Calculated properties

V-Os compound V2Os (space group #164) by HSE06 => B_0 297 GPa
Ti6Al2As (space group P-62m) by PET-OMAD-S (machine-learned potential) => B_0 115 GPa
Mg2La2Au2Si3Ge (space group C2) by PET-MAD-S 1.6 (machine-learned potential) => B_0 82 GPa
Y-Ga-Al compound YGaAl2 (space group #123) by HSE06 => B_0 76 GPa
ordered Mg0.25Zn1.75Ge (space group #215) by PBEsol => B_0 69 GPa
ordered Sn0.1Ge0.9 (space group #44) by PBEsol => B_0 63 GPa
Rh-Pt-Pd compound RhPt2Pd (space group #123) by PBEsol => B_0 267 GPa
ordered Al0.5In0.5P0.5As0.25Sb0.25 (space group #1) by PBEsol => B_0 65 GPa
germanium(IV) oxide (space group #70) by r2SCAN => B_0 200 GPa [experimental value: GeO2 (amorphous): bulk modulus = 23.9 GPa]
ordered CoGa0.5Al0.5 (space group #225) by r2SCAN => B_0 202 GPa
ZrGe (space group Cmcm) by PET-OMAD-S (machine-learned potential) => B_0 123 GPa
Ga2SnTe (space group I-42d) by LDA => B_0 48 GPa
AgBa2TlI6 (silver barium thallium iodide) (space group #146) by PET-MAD-S 1.6 (machine-learned potential) => B_0 17 GPa
K3AlGa2Sb3H3 (space group #8) by MACE-MPA-0+D3(BJ) (machine-learned potential) => B_0 27 GPa
TiSn2S3Se3 (space group #156) by rVV10 => B_0 36 GPa
Cs2Li4BrCl5 (space group #121) by PET-OMAD-S (machine-learned potential) => B_0 22 GPa
Pd-Ag compound PdAg7 (space group #225) by GFN1-xTB (tight binding) => B_0 117 GPa
Cs2AlCl5 (space group I4mm) by PET-OMAD-S (machine-learned potential) => B_0 11 GPa
AgInSeTe (space group I212121) by PBEsol => B_0 48 GPa
InGa3AlAs5 (space group R3m) by PET-OMAD-S (machine-learned potential) => B_0 61 GPa
chalcopyrite BeGeN2 by PBEsol => B_0 203 GPa
Al3InPAsSb2 (space group Amm2) by PET-OMAD-S (machine-learned potential) => B_0 58 GPa
Be2CuAlTe4 (beryllium copper aluminum telluride) (space group #121) by PET-OMat-S (machine-learned potential) => B_0 54 GPa
Sr3Al2Se6 (strontium aluminum selenide) (space group #139) by MACE-MPA-0 (machine-learned potential) => B_0 47 GPa